Computed values

With GGA-PBEsol, we obtain for C randomly substituted for Si in tungsten silicide (WSi2) (space group I4/mmm) (defect-to-lattice-site ratio 5.8:100, corresponding to 9% of the silicon positions) (remark: many defects may have changed form on relaxing; some light atoms bonded to each other) a typical nearest-neighbor distance d(C–C) of 3.19 Å, a typical distance d(C–W) to the closest W atom of 2.24 Å, a typical distance d(C–Si) to the closest Si atom of 2.09 Å, a typical nearest-neighbor distance d(W–W) of 3.12 Å, a typical distance d(W–Si) to the closest Si atom of 2.57 Å and a typical nearest-neighbor distance d(Si–Si) of 2.58 Å. With GGA-PBEsol, we obtain for randomly distributed C interstitials in molybdenum (Mo) (space group Im-3m) (3.0 defects per 100 lattice sites) a typical nearest-neighbor distance d(C–C) of 4.76 Å, a typical distance d(C–Mo) to the closest Mo atom of 1.97 Å and a typical nearest-neighbor distance d(Mo–Mo) of 2.67 Å.